Calculated properties

MgScZrN3 in P3m1
functional: r2SCAN meta-GGA
total magnetic moment per atom: 0.00 μB/atom

Ga4VO8 in C2/m
functional: r²SCAN+U
G-modulus: 81 GPa
Young's modulus E: 210 GPa